Computed values

Cu$_{2}$InAlO$_{4}$ in #10, neutral antisite indium on the aluminum sublattice, 32-atom cell, from the pure elements
functional: PET-OMAD-S (machine-learned potential)
ΔE$_{f}$: 3.73 eV